{"formula": "rhombohedral Co3NiGeSi3", "sg": "R3", "xc": "GGA-PBEsol", "lowest Γ-point phonon frequency excluding acoustic modes (imaginary reported as negative) [cm^-1]": 170.2}
{"formula": "In2Bi2Se5", "sg": "P-3m1", "case": "-4.5% biaxial strain in the (0001) plane", "xc": "rVV10", "lowest Γ-point phonon frequency excluding acoustic modes (imaginary reported as negative) [cm^-1]": -45.90}
{"formula": "A7 Sb", "case": "(11-20)-plane biaxial strain: -1%", "xc": "HSE12", "lowest Γ-point phonon frequency excluding acoustic modes (imaginary reported as negative) [cm^-1]": 131.7}
{"formula": "tetragonal Ca2MnO2Cl2", "sg": "I4/mmm", "xc": "r²SCAN+rVV10", "lowest Γ-point phonon frequency excluding acoustic modes (imaginary reported as negative) [cm^-1]": 86.46}
{"formula": "hexagonal CuZnAs", "sg": "P6_3mc", "case": "(11-20)-plane biaxial strain: +0.8%", "xc": "PET-MAD-S 1.6 (machine-learned potential)", "lowest Γ-point phonon frequency excluding acoustic modes (imaginary reported as negative) [cm^-1]": 30.18}
{"formula": "hexagonal Zn3Al", "sg": "P-6m2", "xc": "MACE-MPA-0 (machine-learned potential)", "lowest Γ-point phonon frequency excluding acoustic modes (imaginary reported as negative) [cm^-1]": 40.44}
{"formula": "tetragonal Ga5P4Sb", "sg": "I-4m2", "case": "lattice fixed to that of Ga5As4Sb", "xc": "MACE-MPA-0 (machine-learned potential)", "lowest Γ-point phonon frequency excluding acoustic modes (imaginary reported as negative) [cm^-1]": 57.61}
{"formula": "Cs3RbPd2Te4", "sg": "C2", "xc": "GGA-PBEsol", "lowest Γ-point phonon frequency excluding acoustic modes (imaginary reported as negative) [cm^-1]": 34.74}
{"formula": "tetragonal Ag2Cu2TiTe4", "sg": "I-42m", "case": "(001)-plane biaxial strain: -0.75%", "xc": "GGA-PBEsol", "lowest Γ-point phonon frequency excluding acoustic modes (imaginary reported as negative) [cm^-1]": 46.32}
{"formula": "orthorhombic Ga4NP2As", "sg": "Pmm2", "case": "lattice fixed to that of Ga4NP2Sb", "xc": "r²SCAN", "lowest Γ-point phonon frequency excluding acoustic modes (imaginary reported as negative) [cm^-1]": 74.44}
{"formula": "rhombohedral TiNbP2", "sg": "R3m", "xc": "MACE-MPA-0 (machine-learned potential)", "lowest Γ-point phonon frequency excluding acoustic modes (imaginary reported as negative) [cm^-1]": 158.2}
{"formula": "monoclinic In2TeS4", "sg": "C2/m", "xc": "vdW-DF2", "lowest Γ-point phonon frequency excluding acoustic modes (imaginary reported as negative) [cm^-1]": -72.04}
{"formula": "tetragonal Sr2ScTaO6", "sg": "I4/m", "xc": "r²SCAN", "lowest Γ-point phonon frequency excluding acoustic modes (imaginary reported as negative) [cm^-1]": -46.18, "average electronic part of the relative permittivity": 4.298, "orientationally averaged refractive index in the long-wavelength limit": 2.073, "Δn (ne − no)": 0.019}
{"formula": "monoclinic Hg3ZnSe3Te", "sg": "Pm", "xc": "optPBE-vdW", "lowest Γ-point phonon frequency excluding acoustic modes (imaginary reported as negative) [cm^-1]": 12.61}
{"formula": "hexagonal Nb2RuN", "sg": "P-6m2", "xc": "HSEsol", "lowest Γ-point phonon frequency excluding acoustic modes (imaginary reported as negative) [cm^-1]": -159.5}
{"formula": "rhombohedral CaCdSe2", "sg": "R-3m", "xc": "SevenNet-l3i5 (machine-learned potential)", "lowest Γ-point phonon frequency excluding acoustic modes (imaginary reported as negative) [cm^-1]": 76.57}
{"formula": "orthorhombic MgLa2O4", "sg": "Imma", "xc": "PET-OMAD-S (machine-learned potential)", "lowest Γ-point phonon frequency excluding acoustic modes (imaginary reported as negative) [cm^-1]": -199.0}
{"formula": "chalcopyrite ZnSiN2", "case": "(110)-plane biaxial strain: -2%", "xc": "GGA-PBEsol", "lowest Γ-point phonon frequency excluding acoustic modes (imaginary reported as negative) [cm^-1]": 178.1, "average electronic part of the relative permittivity": 5.226, "orientationally averaged refractive index in the long-wavelength limit": 2.286, "expt.": "ZnSiN2 (Pna21): refractive index = 2.18 (film, at 676.4 nm, in the basal plane, TM guided mode, assumed to be n_y)"}
{"formula": "Fe2P-type Pd2Ge", "case": "(0001)-plane biaxial strain: +2%", "xc": "SevenNet-l3i5 (machine-learned potential)", "lowest Γ-point phonon frequency excluding acoustic modes (imaginary reported as negative) [cm^-1]": 37.55}
{"formula": "TiNbAl", "sg": "P63/mmc", "xc": "HSE", "lowest Γ-point phonon frequency excluding acoustic modes (imaginary reported as negative) [cm^-1]": 127.2}
{"formula": "monoclinic Be3ZnSeTe3", "sg": "Pm", "case": "(100)-plane biaxial strain: -1%", "xc": "GGA-PBEsol", "lowest Γ-point phonon frequency excluding acoustic modes (imaginary reported as negative) [cm^-1]": 52.61}
{"formula": "trigonal Hf3S2Se2Te2", "sg": "P3m1", "case": "(0001)-plane biaxial strain: -1.5%", "xc": "r²SCAN+D3(BJ)", "lowest Γ-point phonon frequency excluding acoustic modes (imaginary reported as negative) [cm^-1]": 16.72}
{"formula": "tetragonal AgIn2BiS2", "sg": "I-4m2", "xc": "DFT-LDA", "lowest Γ-point phonon frequency excluding acoustic modes (imaginary reported as negative) [cm^-1]": 11.69}
{"formula": "monoclinic Se", "sg": "C2/m", "case": "at 4 gigapascals", "xc": "vdW-DF", "lowest Γ-point phonon frequency excluding acoustic modes (imaginary reported as negative) [cm^-1]": 42.07}